DFT results

perturbation theory (r2SCAN) predicts that NaInS2 (space group R-3m, rhombohedral) (temperature: 300, bands: hse06, carriers: holes, doping: 19) has a high-frequency dielectric constant used as input to AMSET of 5.3. perturbation theory (r2SCAN) predicts that MoSeS (space group P-6m2) (temperature: 300, bands: hse06, carriers: holes, doping: 19) has a high-frequency dielectric constant used as input to AMSET of 12.5. r2SCAN predicts that KAg2Cl3 (space group Immm, orthorhombic) has a high-frequency dielectric constant used as input to AMSET of 3.5, a hole deformation potential Ξh of 3.0 eV and a POP share of the total hole scattering rate at 300 K (pure crystal) of 93 %. perturbation theory (r2SCAN) gives ZnAs2N4 (space group Fd-3m, cubic) (temperature: 300, bands: hse06, carriers: electrons, doping: 19) a high-frequency dielectric constant used as input to AMSET of 6.7. perturbation theory (r2SCAN) gives Bi3Se2S2Cl (space group C2/m, monoclinic) a high-frequency dielectric constant used as input to AMSET of 11.2. perturbation theory (r2SCAN) gives Pb2InTaO6 (space group R3, rhombohedral) (temperature: 300, bands: hse06, carriers: holes, doping: 19) a high-frequency dielectric constant used as input to AMSET of 5.6. perturbation theory (r2SCAN) predicts that Na2ZnS2 (space group Ibam) (temperature: 300, bands: hse06, carriers: holes, doping: 19) has a high-frequency dielectric constant used as input to AMSET of 4.0. perturbation theory (r2SCAN) predicts that Be2GeO4 (space group I-42d) (temperature: 900, bands: hse06, carriers: electrons, doping: 19) has a high-frequency dielectric constant used as input to AMSET of 3.2. r2SCAN predicts that ZnCN2 (space group I-4m2, tetragonal) (temperature: 300, carriers: electrons, doping: 19) has a high-frequency dielectric constant used as input to AMSET of 3.5, a relative permittivity εr (static, AMSET input) of 6.7, an effective polar phonon frequency in energy units of 41 meV and a P-wave modulus M as provided to AMSET of 115 GPa. r2SCAN gives YHI2 (space group P63/mmc, hexagonal) a high-frequency dielectric constant used as input to AMSET of 5.0, a hole deformation potential Ξh of 1.6 eV and a POP share of the total hole scattering rate at 300 K (pure crystal) of 93 %. r2SCAN predicts that Na2AuBi (space group Cmcm, orthorhombic) (temperature: 600, carriers: electrons, doping: 19) has a high-frequency dielectric constant used as input to AMSET of 17.3. perturbation theory (r2SCAN) predicts that Li2CdGeTe4 (space group I-42m, tetragonal) has a high-frequency dielectric constant used as input to AMSET of 7.3. perturbation theory (r2SCAN) predicts that CuBr-IV (space group P4/nmm, tetragonal) (temperature: 300, bands: hse06, carriers: holes, doping: 19) has a high-frequency dielectric constant used as input to AMSET of 4.7. perturbation theory (r2SCAN) gives ZnBe4S5 (space group C2, monoclinic) a high-frequency dielectric constant used as input to AMSET of 5.1. perturbation theory (r2SCAN) gives YHTe (space group P-6m2, hexagonal) (temperature: 300, bands: hse06, carriers: electrons, doping: 19) a high-frequency dielectric constant used as input to AMSET of 9.5. perturbation theory (r2SCAN) predicts that MgAl2Se4 (space group R-3m) has a high-frequency dielectric constant used as input to AMSET of 5.2.